Simulation summary

| compound | system | method | energy relative to the Cm phase [meV per atom] |
|---|---|---|---|
| 2H-SiC | wurtzite-type initial configuration | PBE | -624.1 |